Simulation summary

| Crystal | Space group | System | Functional | Remark | Result | experiment |
|---|---|---|---|---|---|---|
| orthorhombic ZnSiP2 (zinc silicon phosphide) | Pna2_1 | - | DFT (r2SCAN) | - | strong optical absorption onset E_onset at 10 μm⁻¹ 2.965 eV; reflectivity at 589 nm 30.71 %; refractive index n (λ = 589 nm) 3.486; extinction coefficient at 589 nm 0.001; refractive index n (λ = 193 nm) 1.755; extinction coefficient at 193 nm 2.745 | ZnSiP2 (I-42d): refractive index = 3.06 (at 900 nm, in the basal plane, 300 K) |
| orthorhombic SrSnO3 (strontium stannate) | Imma | under biaxial strain of +2% in the (100) plane | DFT (PBEsol) | - | strong optical absorption onset E_onset at 10 μm⁻¹ 2.890 eV; reflectivity at 589 nm 17.20 %; refractive index n (λ = 589 nm) 2.412; extinction coefficient at 589 nm 0.094; refractive index n (λ = 193 nm) 2.363; extinction coefficient at 193 nm 0.735 | - |
| monoclinic BaAg2GeSSe3 | Cm | - | SCAN | - | strong optical absorption onset E_onset at 10 μm⁻¹ 2.237 eV; reflectivity at 589 nm 28.21 %; refractive index n (λ = 589 nm) 3.234; extinction coefficient at 589 nm 0.302; refractive index n (λ = 193 nm) 2.030; extinction coefficient at 193 nm 1.754 | - |
| orthorhombic K2PdF3Cl | Amm2 | - | hybrid DFT (HSE06) | - | strong optical absorption onset E_onset at 10 μm⁻¹ 6.004 eV; reflectivity at 589 nm 4.999 %; refractive index n (λ = 589 nm) 1.576; extinction coefficient at 589 nm 0.000; extinction coefficient at 193 nm 1.086 | - |
| monoclinic Pb2YNbO6 | C2/m | in the unit cell of Pb2LaNbO6 | DFT (r2SCAN) | - | strong optical absorption onset E_onset at 10 μm⁻¹ 3.707 eV; reflectivity at 589 nm 19.10 %; refractive index n (λ = 589 nm) 2.553; extinction coefficient at 589 nm 0.000; refractive index n (λ = 193 nm) 1.996; extinction coefficient at 193 nm 1.505 | - |
| monoclinic SrMgO4 | C2 | under biaxial strain of +0.5% in the (100) plane | TASK | - | strong optical absorption onset E_onset at 10 μm⁻¹ 5.079 eV; reflectivity at 589 nm 6.258 %; refractive index n (λ = 589 nm) 1.667; extinction coefficient at 589 nm 0.000; refractive index n (λ = 193 nm) 1.646; extinction coefficient at 193 nm 0.121 | - |
| tetragonal LaBi2O4Cl | P4/mmm | under biaxial strain of +1% in the (001) plane | hybrid DFT (HSE06) | - | strong optical absorption onset E_onset at 10 μm⁻¹ 4.022 eV; reflectivity at 589 nm 15.65 %; refractive index n (λ = 589 nm) 2.309; extinction coefficient at 589 nm 0.000; refractive index n (λ = 193 nm) 2.761; extinction coefficient at 193 nm 1.295 | - |
| monoclinic Bi3GaS3Te3 | Pm | - | MGGAC | - | strong optical absorption onset E_onset at 10 μm⁻¹ 2.100 eV; reflectivity at 589 nm 40.62 %; refractive index n (λ = 589 nm) 4.461; extinction coefficient at 589 nm 0.477; refractive index n (λ = 193 nm) 1.054; extinction coefficient at 193 nm 1.781 | - |
| trigonal K2SrPbSi2O7 | P3 | in the unit cell of K2SrPbGe2O7 | MN12-SX | - | strong optical absorption onset E_onset at 10 μm⁻¹ 4.902 eV; reflectivity at 589 nm 7.001 %; refractive index n (λ = 589 nm) 1.720; extinction coefficient at 589 nm 0.000; refractive index n (λ = 193 nm) 1.911; extinction coefficient at 193 nm 0.618 | - |
| tetragonal SbGaO2Se | P4mm | under biaxial strain of +0.75% in the (001) plane | DFT (PBEsol) | - | strong optical absorption onset E_onset at 10 μm⁻¹ 2.224 eV; reflectivity at 589 nm 34.44 %; refractive index n (λ = 589 nm) 3.801; extinction coefficient at 589 nm 0.377; refractive index n (λ = 193 nm) 1.558; extinction coefficient at 193 nm 2.014 | - |
| triclinic Al2SSeTe | P1 | P1 ordering, 52% unlike pairs | DFT (PBEsol) | doubtful: it relaxed to a cell whose proportions differ from the given one's by over 8% | strong optical absorption onset E_onset at 10 μm⁻¹ 2.908 eV; reflectivity at 589 nm 25.78 %; refractive index n (λ = 589 nm) 3.062; extinction coefficient at 589 nm 0.048; refractive index n (λ = 193 nm) 1.841; extinction coefficient at 193 nm 2.212 | - |
| trigonal Zn2Cd6S7Se | P3m1 | - | hybrid DFT (HSE06) | - | strong optical absorption onset E_onset at 10 μm⁻¹ 3.630 eV; reflectivity at 589 nm 17.79 %; refractive index n (λ = 589 nm) 2.457; extinction coefficient at 589 nm 0.071; refractive index n (λ = 193 nm) 2.480; extinction coefficient at 193 nm 1.412 | - |
| orthorhombic Ag2HgGeSe4 | Pmn2_1 | - | mBEEF | doubtful: so small a gap may close between the k-points | strong optical absorption onset E_onset at 10 μm⁻¹ 1.803 eV; reflectivity at 589 nm 28.56 %; refractive index n (λ = 589 nm) 3.163; extinction coefficient at 589 nm 0.617; refractive index n (λ = 193 nm) 2.107; extinction coefficient at 193 nm 1.662 | - |
| trigonal Zn8S5Se2Te | P3m1 | under biaxial strain of -0.75% in the (0001) plane | DFT (PBEsol) | - | strong optical absorption onset E_onset at 10 μm⁻¹ 3.027 eV; reflectivity at 589 nm 24.47 %; refractive index n (λ = 589 nm) 2.952; extinction coefficient at 589 nm 0.128; refractive index n (λ = 193 nm) 1.978; extinction coefficient at 193 nm 2.303 | - |
| monoclinic Na2Li2TiS2O2 | C2/m | external pressure of 16 GPa | TASK | - | strong optical absorption onset E_onset at 10 μm⁻¹ 2.112 eV; reflectivity at 589 nm 24.39 %; refractive index n (λ = 589 nm) 2.872; extinction coefficient at 589 nm 0.450; refractive index n (λ = 193 nm) 1.679; extinction coefficient at 193 nm 0.739 | - |
| cubic Rb2AgBiF6 | Fm-3m | - | DFT (r2SCAN) | - | strong optical absorption onset E_onset at 10 μm⁻¹ 3.588 eV; reflectivity at 589 nm 6.792 %; refractive index n (λ = 589 nm) 1.705; extinction coefficient at 589 nm 0.000; refractive index n (λ = 193 nm) 1.631; extinction coefficient at 193 nm 0.119 | - |
| Ruddlesden-Popper K3Zn2F7 | - | - | hybrid DFT (HSE06) | - | strong optical absorption onset E_onset at 10 μm⁻¹ 8.408 eV; reflectivity at 589 nm 3.095 %; refractive index n (λ = 589 nm) 1.427; extinction coefficient at 589 nm 0.000; refractive index n (λ = 193 nm) 1.512; extinction coefficient at 193 nm 0.000 | - |
| orthorhombic Ag2CaSiS4 | Pmn2_1 | under biaxial strain of +3% in the (001) plane | DFT (r2SCAN) | - | strong optical absorption onset E_onset at 10 μm⁻¹ 3.446 eV; reflectivity at 589 nm 18.46 %; refractive index n (λ = 589 nm) 2.507; extinction coefficient at 589 nm 0.000; refractive index n (λ = 193 nm) 2.057; extinction coefficient at 193 nm 1.355 | - |
| monoclinic Pb2SeTe | Cm | - | r²SCAN+rVV10 | - | strong optical absorption onset E_onset at 10 μm⁻¹ 1.549 eV; reflectivity at 589 nm 53.60 %; refractive index n (λ = 589 nm) 5.455; extinction coefficient at 589 nm 2.315; refractive index n (λ = 193 nm) 0.758; extinction coefficient at 193 nm 1.759 | - |
| monoclinic CaNbVO6 | Cm | - | Hartree-Fock | - | strong optical absorption onset E_onset at 10 μm⁻¹ 12.51 eV; reflectivity at 589 nm 6.269 %; refractive index n (λ = 589 nm) 1.668; extinction coefficient at 589 nm 0.000; refractive index n (λ = 193 nm) 1.740; extinction coefficient at 193 nm 0.000 | - |
| monoclinic Pb2ZnSn3S6 | C2/m | in the unit cell of Pb2CdSn3S6 | hybrid DFT (HSE06) | - | strong optical absorption onset E_onset at 10 μm⁻¹ 1.574 eV; reflectivity at 589 nm 45.22 %; refractive index n (λ = 589 nm) 4.760; extinction coefficient at 589 nm 1.258; refractive index n (λ = 193 nm) 1.032; extinction coefficient at 193 nm 2.047 | - |
| cubic KNbO3 (potassium niobium oxide) | Pm-3m | [001] axis strained uniaxially by -1% | DFT (r2SCAN) | - | strong optical absorption onset E_onset at 10 μm⁻¹ 2.841 eV; reflectivity at 589 nm 19.98 %; refractive index n (λ = 589 nm) 2.617; extinction coefficient at 589 nm 0.000; refractive index n (λ = 193 nm) 1.259 | unstrained KNbO3 (Amm2): refractive index = 2.33 (at 633 nm) |
| orthorhombic InAl3As3P | Amm2 | shear strain of +1.5% between the [100] and [001] directions | DFT (PBEsol) | - | strong optical absorption onset E_onset at 10 μm⁻¹ 2.336 eV; reflectivity at 589 nm 35.51 %; refractive index n (λ = 589 nm) 3.930; extinction coefficient at 589 nm 0.265; refractive index n (λ = 193 nm) 1.118; extinction coefficient at 193 nm 2.557 | - |
| orthorhombic PbZnSe2 | Pmc2_1 | - | SCAN0 | - | strong optical absorption onset E_onset at 10 μm⁻¹ 3.662 eV; reflectivity at 589 nm 20.33 %; refractive index n (λ = 589 nm) 2.642; extinction coefficient at 589 nm 0.000; refractive index n (λ = 193 nm) 1.826; extinction coefficient at 193 nm 2.019 | - |
| rhombohedral ZnSc2SnO6 | R3 | in the unit cell of ZnIn2SnO6 | DD-r²SCANH | - | strong optical absorption onset E_onset at 10 μm⁻¹ 6.158 eV; reflectivity at 589 nm 10.17 %; refractive index n (λ = 589 nm) 1.936; extinction coefficient at 589 nm 0.000; refractive index n (λ = 193 nm) 2.486; extinction coefficient at 193 nm 0.217 | - |
| tetragonal CaPb4S5 | I4/m | - | HSEsol | - | strong optical absorption onset E_onset at 10 μm⁻¹ 2.240 eV; reflectivity at 589 nm 35.53 %; refractive index n (λ = 589 nm) 3.901; extinction coefficient at 589 nm 0.432; refractive index n (λ = 193 nm) 1.292; extinction coefficient at 193 nm 1.827 | - |
| orthorhombic TaReTe4 | Pmmn | - | r²SCAN+rVV10 | - | strong optical absorption onset E_onset at 10 μm⁻¹ 1.082 eV; reflectivity at 589 nm 42.13 %; refractive index n (λ = 589 nm) 4.357; extinction coefficient at 589 nm 1.191; refractive index n (λ = 193 nm) 1.517; extinction coefficient at 193 nm 2.129 | - |
| rhombohedral RaPtCl6 | R-3m | under biaxial strain of +0.75% in the (0001) plane | DFT (PBEsol) | - | strong optical absorption onset E_onset at 10 μm⁻¹ 2.314 eV; reflectivity at 589 nm 23.38 %; refractive index n (λ = 589 nm) 2.853; extinction coefficient at 589 nm 0.219; refractive index n (λ = 193 nm) 1.869; extinction coefficient at 193 nm 0.342 | - |
| rhombohedral Mg2Cd2S3Se | R3m | in the unit cell of Mg2Zn2S3Se | DSH | - | strong optical absorption onset E_onset at 10 μm⁻¹ 5.227 eV; reflectivity at 589 nm 13.13 %; refractive index n (λ = 589 nm) 2.137; extinction coefficient at 589 nm 0.000; refractive index n (λ = 193 nm) 2.894; extinction coefficient at 193 nm 0.685 | - |
| MgCd2Zn2O5 | I-4m2 | - | r²SCAN+rVV10 | - | strong optical absorption onset E_onset at 10 μm⁻¹ 2.543 eV; reflectivity at 589 nm 13.15 %; refractive index n (λ = 589 nm) 2.052; extinction coefficient at 589 nm 0.370; refractive index n (λ = 193 nm) 1.912; extinction coefficient at 193 nm 0.568 | - |
| rhombohedral Ti3Si4C7 | R3m | external pressure of 1.5 GPa | DFT (PBEsol) | - | strong optical absorption onset E_onset at 10 μm⁻¹ 1.248 eV; reflectivity at 589 nm 37.04 %; refractive index n (λ = 589 nm) 3.890; extinction coefficient at 589 nm 0.896; refractive index n (λ = 193 nm) 2.475; extinction coefficient at 193 nm 1.973 | - |
| monoclinic K2TiBr4I2 | C2/m | external pressure of 6 GPa | DFT (PBEsol) | - | strong optical absorption onset E_onset at 10 μm⁻¹ 1.181 eV; reflectivity at 589 nm 24.87 %; refractive index n (λ = 589 nm) 2.027; extinction coefficient at 589 nm 1.276; refractive index n (λ = 193 nm) 2.401; extinction coefficient at 193 nm 0.682 | - |